Computed values

| Crystal | Case | Method | Remark | Result |
|---|---|---|---|---|
| Sb-doped ferromagnetic Ni(111) (one Ni site substituted, 2.0 Å below the surface) | - | rev-vdW-DF2 | this method missed its lab check on pure metals | Sb_Ni defect formation energy with chemical potentials from gas-phase SbH3 minus 3/2 H2 for Sb and the ferromagnetic elemental solid for Ni -1.43 eV; ΔE_seg (this site minus the equivalent site at 4.0 Å depth) 0.00 eV |
| Zn substituted for one Mo atom 0.1 Å beneath the Mo/Si-terminated tetragonal MoSi2(110) surface | - | RPBE on rescaled rev-vdW-DF2 geometries | the same calculation in rev-vdW-DF2 missed its lab check on pure metals | Zn_Mo defect formation energy with chemical potentials from solid Zn and solid Mo 0.96 eV; ΔE_seg (this site minus the equivalent site at 4.6 Å depth) -2.71 eV |
| Si/Ti-terminated C54-TiSi2(131) surface with one top-plane Si atom replaced by H | axes a < b < c, H sits at the side of the vacancy, whose formation is included | rev-vdW-DF2 | this method missed its lab check on pure metals | H-for-Si substitution energy vs. ½ H2(g) and bulk Si 0.38 eV; ΔE_seg (this site minus the equivalent site at 4.6 Å depth) -1.77 eV |
| Rh in place of one Ti atom 3.1 Å below the Si/Ti-terminated TiSi(210) surface | axes b < c < a | rev-vdW-DF2 | this method missed its lab check on pure metals | Rh_Ti defect formation energy with chemical potentials from solid Rh and solid Ti 1.15 eV; ΔE_seg (this site minus the equivalent site at 5.1 Å depth) -0.07 eV |
| substitutional Nb at a site 2.1 Å below the Ru(0001) surface | - | RPBE on rescaled rev-vdW-DF2 geometries | the same calculation in rev-vdW-DF2 missed its lab check on pure metals | Nb_Ru defect formation energy with chemical potentials from solid Nb and solid Ru -0.97 eV; ΔE_seg (this site minus the equivalent site at 4.2 Å depth) -0.48 eV |